[HSE06] RuGe0.625Si0.375 in P213, chemically disordered alloy: computed electronic band gap = 0.64 eV
[r²SCAN] Na2Se3 in Pnma: computed electronic band gap = 0.80 eV
[HSE06] Ge0.133Pb0.867Se in Fm-3m, chemically disordered alloy: computed electronic band gap = 0.86 eV
[r²SCAN] BiAg3Ca4 in R-3m: computed electronic band gap = 0.00 eV
[r²SCAN] CuB2S4O16 in P-1: computed electronic band gap = 1.71 eV
[r²SCAN+rVV10] RbBi5Te8 in C2/m: computed electronic band gap = 0.98 eV
[HSE06] Ti1.5Fe0.5O3 in R-3c, chemically disordered alloy: computed electronic band gap = 1.56 eV
[HSE06] V0.25Ta1.75O5 in C2/c, chemically disordered alloy: computed electronic band gap = 3.54 eV